Simulation summary

Q: What does VASP (PBEsol) give for GaSb, doped with 10^19.35 cm⁻³ Zn, grown at 625 °C with anion share 0.5 and 10^−2 bar of hydrogen, annealed at 450 °C?
A: The log10 of the holes per cm³ is 19.56, the acceptor level is 0.0105 eV, the log10 of the compensating charge per cm³ is 14.42 and the supersaturation is -0.633 eV.

Q: What does r2SCAN meta-GGA give for TbRu2P2 (space group I4/mmm)?
A: The density is 9.01 g/cm³, the energy above competing phases is -31 meV/atom and the states at Fermi level is 0.37 per eV per atom.

Q: What does our DFT code (PBEsol) give for Si: the Si(001) surface with 1 Br, 1 Cl, 1 Si and 1 H added, structure 5f4dec?
A: The energy from the start is 0.42 eV.

Q: What does r2SCAN+rVV10 give for As1 In1 O6 Sn1 (space group P312)?
A: The formation energy is -1.69 eV per atom.

Q: What does r2SCAN meta-GGA give for Bi1 La3 O4 Se3 (space group Amm2)?
A: The elongation of the equilibrium shape is 1.08, the flatness of the equilibrium shape is 1.16, the share of the equilibrium shape on its main form of face is 44 %, the mean surface energy of the equilibrium shape is 0.65 J/m², the formation energy of a 5 nm particle is -2.450 eV per atom and the sphericity of the equilibrium shape is 0.92.

Task: estimate the r2SCAN meta-GGA result for Br1 O1 Y1 (space group P4/nmm).
Answer: magnetic moment 0.00 μB per atom

Q: What does GGA-PBE give for Ir3 La2 Li1 (space group P63/mmc)?
A: The density is 12.55 g/cm³, the cohesive energy is 5.90 eV/atom and the states at Fermi level is 0.60 per eV per atom.

Q: What does r2SCAN meta-GGA give for Ba3La4O9 (space group R3)?
A: The density is 5.84 g/cm³, the energy above competing phases is 55 meV/atom and the cohesive energy is 6.25 eV/atom.

Task: estimate the HSE06 hybrid DFT result for Bi4 O9 Sm2 (space group P2) (remark: 4f moments left out).
Answer: magnetic moment 0.00 μB per atom

Q: What does r2SCAN meta-GGA give for Cr2 La3 N6 (space group C2/m)?
A: The density is 6.72 g/cm³, the energy above competing phases is 110 meV/atom, the cohesive energy is 5.51 eV/atom and the states at Fermi level is 0.30 per eV per atom.

Q: What does HSE (32% exact exchange) give for Ge in Al36Ga12N48 at −1.5% strain?
A: The energy over the unstrained binaries is 35 meV per cation.

Task: estimate the r2SCAN+rVV10 result for the (010) surface of CoRhO2(OH)2 (space group Cm) (no spin).
Answer: surface energy 2.39 J/m²

Q: What does r2SCAN meta-GGA give for a Pt2 W1(0001) slab (space group P63/mmc)?
A: The surface energy is 1.46 J/m².

Q: What does band alignment in G0W0 (on r2SCAN's bands) give for a Li1 O8 Sb3(100) slab (space group Cmmm)?
A: The ionisation energy by G0W0 at the most stable face is 9.43 eV and the electron affinity by G0W0 is 6.06 eV.

Q: What does our DFT code (LDA) give for Si(111) with mixed H/I/SiH3 termination (1/3 ML each) under −2.5% strain?
A: The grafting energy is -0.364 eV per site, the ionisation potential is 4.67 eV and the electron affinity is 4.48 eV.

Task: estimate the RPBE result for a Cu1 Ho1 P2(112) slab (space group P4/nmm).
Answer: adsorption energy of whole NH3 in RPBE -0.80 eV